Computed values

We ran harmonic transition-state theory on r²SCAN+rVV10//rev-vdW-DF2 on the reaction Ru(C6H6)(chd)* + O* → Ru(chd)* + cyclo[CH(O)CHCHCHCHCH]* on Ru(0001) (chd: 1,3-cyclohexadiene) (remark: the same calculation in rev-vdW-DF2 missed its lab check on barriers; the path may rise further; only an estimate, as no saddle converged) and found that its log10 of the forward rate constant in s⁻¹ (200 °C, per site at unit coverages) is -0.3, its log10 of the forward rate constant in s⁻¹ (300 °C, per site at unit coverages) is 2.0, its log10 of the forward rate constant in s⁻¹ (400 °C, per site at unit coverages) is 3.6 and its log10 of the backward rate constant in s⁻¹ (300 °C, per site at unit coverages) is -7.9.
When the surface reaction SiHF2_ads → SiHF_ads + F_ads on single-crystal Rh(211) is calculated with harmonic transition-state theory on r²SCAN+rVV10//rev-vdW-DF2 (remark: the same calculation in rev-vdW-DF2 missed its lab check on barriers; only an estimate, as no saddle converged; the slab's lower magnetic state isn't used; further bonds break past the saddle), the log10 of the forward rate constant in s⁻¹ (200 °C) is 5.6, the log10 of the forward rate constant in s⁻¹ (300 °C) is 6.8, the log10 of the forward rate constant in s⁻¹ (400 °C) is 7.7 and the log10 of the backward rate constant in s⁻¹ (300 °C, per site at unit coverages) is 4.2.
We ran harmonic transition-state theory on rev-vdW-DF2 on the reaction Mo(NO)* → Mo* + NO* on Mo(321) (remark: this method missed its lab check on barriers; a ligand is bound by another atom than usual) and found that its log10 of the forward rate constant in s⁻¹ (200 °C) is 6.5, its log10 of the forward rate constant in s⁻¹ (300 °C) is 7.7 and its log10 of the forward rate constant in s⁻¹ (400 °C) is 8.5.